Computed values

Within r2SCAN, Mg2SnSiN4 (Pm) is found to have an energy of mixing from MgSnN2 and MgSiN2 in the R3m structure of 21.96 meV/atom.